Simulation summary

* aqueous-phase association [Sb(OH)3] + HF ⇌ [SbF(OH)2(H2O)]: ωB97M-V/C-PCM//B3LYP-D4 with no outer waters (remark: not checked against measurements, and ωB97M-V/SMD's mean absolute error on binding constants is 8.1 log units) log10 of the equilibrium constant at 25 °C 6.0
* chd adsorbed on Ir(111) precovered with 11.6 F per nm², 1.03 nm² cell, chd: 1,3-cyclohexadiene: rev-vdW-DF2 net Bader charge on the adsorbate 0.62 e, work function change on adsorption -1.74 eV, highest harmonic wavenumber of the adsorbate 3111 cm-1
* gas-phase reaction TaCl5(AsH3) → TaCl5 + AsH3: ωB97M(2)//PBE0-D3(BJ) (remark: not checked against measurements) bond dissociation enthalpy at 298 K 51.9 kJ/mol
* krypton–xenon neutral-atom pair in isolation, lowest-energy electronic state found: scalar-relativistic r²SCAN energy of the next electron configuration found above the lowest (0.45 Å apart) 0.88 eV, energy of the next electron configuration found above the lowest (0.5 Å apart) 0.32 eV, energy of the next electron configuration found above the lowest (0.6 Å apart) 0.74 eV, energy of the next electron configuration found above the lowest (0.7 Å apart) 0.77 eV, energy of the next electron configuration found above the lowest (0.8 Å apart) 0.72 eV, energy of the next electron configuration found above the lowest (0.9 Å apart) 0.68 eV
* gaseous SnCpCl3⁻, doublet, anion of: trichloro(cyclopentadienyl)tin: ωB97X-D3(BJ) Hirshfeld charge on the Sn atom 0.40 e, Hirshfeld charge on the cyclopentadienyl ligand -0.40 e, least positive Hirshfeld charge on one Cl atom -0.36 e, most positive Hirshfeld charge on one Cl atom -0.32 e, Hirshfeld spin population on the Sn atom 0.36, Hirshfeld spin population on the cyclopentadienyl ligand 0.35
* amorphous In-Ga-Zn oxide (In:Ga:Zn = 2:1:1), O atom (neighbours Ga at 1.86 Å (which has 3 O), Zn at 2.02 Å (4 O), In at 2.20 Å (6 O), Zn at 2.37 Å (6 O); 3.02 Å from the defect) at an O vacancy (charge +1; the missing O was bonded to 1 Ga and 2 Zn; nearest metals Ga at 1.8 Å, Zn at 2.0 Å, Zn at 2.8 Å, Zn at 3.0 Å and Zn at 3.3 Å): DFT (r2SCAN) (remark: a learned potential made the glass; this form is never the stable one in HSE06) net s spin on the atom (in its PAW sphere) 0.005 electrons, net p spin on the atom (in its PAW sphere) 0.056 electrons
* bare (001) face of TiSi2 in the C54 structure versus a-SiO2 with an areal OH density of 4.1 nm⁻², initial uptake of MoCl5 after the inhibitor butanethiol (100 Pa; a layer with a one-molecule gap in each cell wherever it stays), partial pressure of the precursor: 10 Pa: transition-state theory on optB88-vdW//r²SCAN+rVV10 (no better than guessing on published processes) (remark: r2SCAN+rVV10 missed its lab check on sticking probabilities; first steps on ideal surfaces, not a film's selectivity; one patch of a glass that a learned potential made; the limits are for a further step that takes 1 s or no time; the slab has a lower form; this approach missed its lab check on selectivity; uptake on SiO2 may be too low; uptake on TiSi2(001) is rough) lower limit of log10 of the uptake rate on TiSi2(001) over that on SiO2 (250 °C) -9.8, lower limit of log10 of the uptake rate on TiSi2(001) over that on SiO2 (400 °C) -11.2, lower limit of log10 of the uptake rate on TiSi2(001) over that on SiO2 (550 °C) -11.6, upper limit of log10 of the uptake rate on TiSi2(001) over that on SiO2 (250 °C) 0.0, upper limit of log10 of the uptake rate on TiSi2(001) over that on SiO2 (400 °C) 0.4, upper limit of log10 of the uptake rate on TiSi2(001) over that on SiO2 (550 °C) 0.9
* SiO2/Si(001) (model 2), O atom (bonded to 2 Si at 1.64 to 1.65 Å with an angle of 163°; 3.8 Å from the defect's centre; 2.4 Å into the amorphous SiO2 from the interface) at interstitial H (charge +1; 5.4 Å into the amorphous SiO2 from the interface) in a stack: PBEsol ΔSCF on HSE06 geometries (remark: atoms' shifts narrowly missed their lab check; one small model of the interface) core-level O 1s binding-energy shift (relative to the mean line inside the amorphous SiO2 without the defect) 0.70 eV, initial-state part of the O 1s shift (relative to the mean line inside the amorphous SiO2 without the defect) 1.05 eV, final-state (screening) part of the O 1s shift (relative to the mean line inside the amorphous SiO2 without the defect) -0.35 eV
* 4H-SiC, Sc replacing Si (ScSi), at the 2a Wyckoff position with 4 C nearest neighbours, average distance 1.88 Å: DD-RSH-CAM distance from the Sc atom to its nearest neighbour, C (charge +1) 2.10 Å, displacement of the Sc atom from the lattice site (charge +1) 0.19 Å, distance from the Sc atom to its nearest neighbour, C (charge 0) 2.09 Å, displacement of the Sc atom from the lattice site (charge 0) 0.15 Å, distance from the Sc atom to its nearest neighbour, C (charge -1) 2.10 Å, displacement of the Sc atom from the lattice site (charge -1) 0.07 Å
* bare RuAl (110) substrate, Hf atom (bonded to 4 Cl, and to Al of the surface) of intact adsorbed HfCl4, at a coverage of 1.00/nm²: RPBE ΔSCF on r²SCAN+rVV10 geometries (remark: not checked against measurements; at best metastable, as a reacted form is lower; less sure for a transition metal in a compound) core-level Hf 4f7/2 binding-energy shift (relative to Hf bonded to 4 Cl in gaseous HfCl4, after adding the adsorbate-free surface's work function) -3.86 eV
* Mo(100) + 20.2 Cl/nm² (adsorbed on the bare surface), 0.79 nm^2 surface supercell: RPBE//r²SCAN+rVV10 (remark: a rebuilt layer, which a real surface needn't reach; its electronic state is in doubt; r2SCAN+rVV10 missed its lab check on level shifts; r2SCAN+rVV10's magnetism here may be an artefact) work function 5.09 eV, change in work function from the unmodified surface 1.18 eV
* antiparallel bilayer of MoS2 in AbA CbC stacking, site letters run upward through the stack, cations lowercase and anions uppercase: optB86b-vdW (remark: not checked against measurements) valence band maximum relative to the vacuum above -5.718 eV, conduction band minimum relative to the vacuum above -4.363 eV
* Y,Ge-codoped t-HfO2 (P42/nmc) with 12.5% Y and 6.25% Ge on the cation sublattice and 3.12% of O sites vacant for charge compensation, fully relaxed, single Hf26Y4Ge2O62 SQS: HSE06 on r²SCAN+rVV10 geometries (remark: the same calculation in r2SCAN+rVV10 missed its lab check; the tetragonal cell is distorted, and is tetragonal only on average) energy relative to the polar Pca21 phase -32.6 meV per formula unit
* amorphous SiO2 with one OH group to six Si (modelled as Si36O75H6), one Ne atom, at one cell's lowest site, centred 3.03 Å from the nearest atom of the undisturbed glass, closest contact Ne to O 3.04 Å, at rest: r²SCAN+rVV10 (remark: the glass is a bond-switching model) harmonic wavenumber of the guest with the glass held still (highest mode) 70 cm-1, harmonic wavenumber of the guest with the glass held still (2nd highest mode) 40 cm-1
* GaCl(NH2) + NH2 dissociation channel of the isolated GaCl(NH2)2 molecule: B2GP-PLYP-D3(BJ)//ωB97X-D3(BJ) (remark: not checked against measurements) bond dissociation energy at 0 K 3.76 eV
* hydrogen–rhodium neutral-atom pair in isolation, zero of energy at infinitely separated atoms, lowest electronic state obtained: scalar-relativistic r²SCAN (remark: not checked against measurements) interaction energy (1.2 Å apart) -1.364 eV, interaction energy (1.3 Å apart) -2.357 eV
* pristine Ru(0001), tetrakis(dimethylamido)hafnium adsorbed on a full inhibitor layer of acetylacetone (enol) (bound by Hacac → C5H7O2* + ½ H2; 2.5 per nm²), less one molecule per cell,, lateral cell area 1.57 nm², under 10 Pa of gas: transition-state theory on optB88-vdW//r²SCAN+rVV10 (remark: not checked against measurements; with estimated vibrations) log10 of the equilibrium fractional coverage by the intact molecule, ignoring reactions (250 °C) -5.5
* calcium–hafnium neutral-atom pair in isolation, b = 0 trajectory on the lowest electronic state found, as a function of relative translational energy: scalar-relativistic Hartree-Fock (remark: not checked against measurements; lacks spin-orbit coupling, which matters here) distance of closest approach (at 1 eV) 2.542 Å, distance of closest approach (at 3 eV) 2.192 Å, distance of closest approach (at 10 eV) 1.753 Å, distance of closest approach (at 30 eV) 1.425 Å, distance of closest approach (at 100 eV) 1.098 Å
* TiSi2 (#70), Hf replacing Si (HfSi): DFT (r2SCAN) Bader charge of Hf 0.98 e, magnetic moment of Hf 0.0 μB, relaxation volume 11.6 Å³, shortest Hf-Si distance 2.67 Å, shortest Hf-Ti distance 2.68 Å
* amorphous In2O3, O atom (bonded to 4 In; 3.82 Å from the defect) at an O vacancy (charge 0; the missing O was bonded to 4 In; nearest metals In at 2.0 Å, In at 2.0 Å, In at 2.4 Å, In at 2.7 Å and In at 4.0 Å): HSE06 on r²SCAN geometries (remark: such values missed their lab check; a learned potential made the glass; it may ionize in a larger cell) quadrupole coupling C_Q of ¹⁷O -2.55 MHz
* one Cr atom on a substrate-free 1H-MoS2 single layer with an isolated S vacancy in the upper atomic plane of S: r²SCAN+rVV10 (remark: this method missed its lab check) binding energy (at its deepest site, against the free atom, positive if bound) 2.93 eV, energy relative to the free atom (at the transition state for passing through) 0.85 eV, energy relative to bulk Cr (at its deepest site) 0.82 eV, energy relative to bulk Cr (at the transition state for passing through) 4.60 eV, energy relative to an adatom on the pristine sheet (at its deepest site) -1.56 eV, energy relative to an adatom on the pristine sheet (at the transition state for passing through) 2.23 eV
* CuAu-ordered Ga0.5Al0.5As (#115), P replacing Al (PAl), ordered alloy: r²SCAN with HSE06 band edges zero phonon line (electron capture at charge +2) 1.09 eV, relaxation energy (electron capture at charge +2) 0.22 eV, mean phonon energy (electron capture at charge +2) 26 meV, lower bound on the Huang Rhys factor (electron capture at charge +2) 8.6, classical barrier to nonradiative capture (electron capture at charge +2) 0.87 eV, emission width at 300 K (electron capture at charge +2) 0.26 eV
* Si (P63/mmc), slip by 1/3[-12-10] on (10-10), between atomic planes 1.11 Å apart, between its closer planes: HSE06 on r²SCAN geometries (remark: not checked against measurements) unstable stacking fault energy (also relaxed sideways) 2156 mJ/m²
* α-cristobalite SiO2 (101) with silanol number αOH = 4.9 nm⁻² (single silanols), Ta atom (in C8H24N4Ta; bonded to 4 N, and to O of the surface) of the adsorbed product of the step O-H* + Ta(NMe2)5 → O-Ta(NMe2)4* + HNMe2, at a coverage of 0.61/nm²: r²SCAN ΔSCF on r²SCAN+rVV10 geometries (remark: its lab check passed, but had no case like this; its calibration, in a metal, may not carry over; the product may have lower forms; less sure for a transition metal in a compound) core-level Ta 4f7/2 binding energy (from the vacuum level of the adsorbate-free surface, calibrated to one measured line) 30.29 eV